Simulation summary

When glassy hafnium barium oxide (Ba/(Hf+Ba) = 0.28) is calculated with r2SCAN with HSE06's shift (remark: a learned potential made the glass), the theoretical Tauc gap is 5.46 eV and the refractive index n at λ = 633 nm is 1.984.

When glassy hafnium aluminum lanthanum oxide (Al/(Hf+Al+La) = 0.38, La/(Hf+Al+La) = 0.19) is calculated with r2SCAN with HSE06's shift (remark: a learned potential made the glass), the theoretical Tauc gap is 5.72 eV and the refractive index n at λ = 633 nm is 1.947.

When a-W–Y (67 at.% W and 33 at.% Y) is calculated with r2SCAN (remark: a learned potential made the glass), the mass density (ρ) is 11.92 g/cc, the average atomic coordination is 12.4, the average bond distance is 3.095 angstrom and the energy of formation from the elements is 0.431 eV atom⁻¹.

We ran r2SCAN+rVV10 on amorphous Hf40Ba36Ti24 oxide (remark: a learned potential made the glass) and found that its mass density (ρ) is 6.447 g/cc, its E is 81.7 GPa, its average number of nearest neighbors per cation is 6.35, its average bond distance is 2.358 angstrom and its energy of formation from the elements is -3.51 eV atom⁻¹.

When glassy Si-Zr-O (cation ratio Si:Zr = 78:22) is calculated with r2SCAN+rVV10 (remark: a learned potential made the glass), the mass density (ρ) is 2.850 g/cc, the E is 69.5 GPa, the average number of nearest neighbors per cation is 4.36, the average bond distance is 1.748 angstrom and the energy of formation from the elements is -3.09 eV atom⁻¹.

When glassy As–Sb–Se (39 at.% As, 24 at.% Sb and 37 at.% Se) is calculated with r2SCAN with HSE06's shift (remark: a learned potential made the glass), the refractive index n at λ = 1550 nm is 3.976.

We ran r2SCAN+rVV10 on glassy Ge–Sb–Se–S (33 at.% Ge, 20 at.% Sb, 41 at.% Se and 6 at.% S) (remark: a learned potential made the glass) and found that its mass density (ρ) is 4.911 g/cc, its E is 28.2 GPa, its average atomic coordination is 2.91, its average bond distance is 2.536 angstrom and its energy of formation from the elements is -0.110 eV atom⁻¹.

We ran r2SCAN with HSE06's shift on glassy hafnium aluminum lanthanum zirconium oxide (Al/(Hf+Al+La+Zr) = 0.26, La/(Hf+Al+La+Zr) = 0.15, Zr/(Hf+Al+La+Zr) = 0.13) (remark: a learned potential made the glass) and found that its theoretical Tauc gap is 5.56 eV and its refractive index n at λ = 633 nm is 2.016.

We ran r2SCAN with HSE06's shift on glassy Sn–Se (8 at.% Sn and 92 at.% Se) (remark: a learned potential made the glass; this method failed a lab check: Tauc gap, between like materials) and found that its theoretical Tauc gap is 1.34 eV.

When glassy zinc magnesium silicon oxide (Mg/(Zn+Mg+Si) = 0.26, Si/(Zn+Mg+Si) = 0.18) is calculated with r2SCAN with HSE06's shift (remark: a learned potential made the glass), the refractive index n at λ = 633 nm is 1.817.

We ran r2SCAN+rVV10 on amorphous Ca40Al33Si27 oxide (remark: a learned potential made the glass) and found that its mass density (ρ) is 2.892 g/cc, its E is 78.8 GPa, its average number of nearest neighbors per cation is 4.89, its average bond distance is 2.046 angstrom and its energy of formation from the elements is -3.24 eV atom⁻¹.

We ran r2SCAN with HSE06's shift on glassy silicon calcium oxide (Ca/(Si+Ca) = 0.46) (remark: a learned potential made the glass) and found that its theoretical Tauc gap is 6.41 eV and its refractive index n at λ = 633 nm is 1.626.

When glassy Ge–As–Sb–Se (14 at.% Ge, 50 at.% As, 5 at.% Sb and 31 at.% Se) is calculated with r2SCAN+rVV10 (remark: a learned potential made the glass), the mass density (ρ) is 4.736 g/cc, the E is 26.1 GPa, the average atomic coordination is 2.85, the average bond distance is 2.476 angstrom and the energy of formation from the elements is -0.0152 eV atom⁻¹.

We ran r2SCAN+rVV10 on glassy SiBN (atomic ratio Si:B:N = 10:75:15, mass density 2.356 g cm⁻³) (remark: a learned potential made the glass) and found that its E is 271 GPa, its average atomic coordination is 4.87, its average bond distance is 1.781 angstrom, its energy of formation from the elements is -0.0273 eV atom⁻¹ and its hydrostatic pressure P is -5.1 GPa.

We ran HSE06 on amorphous As41S59 (remark: a learned potential made the glass) and found that its theoretical E_gap (excl. tail states) is 2.63 eV.

When glassy LaSiAlON (18.4 at.% La, 14.3 at.% Si, 8.2 at.% Al, 40.2 at.% O and 18.9 at.% N) is calculated with r2SCAN (remark: a learned potential made the glass), the static dielectric constant ε_0 is 16.3.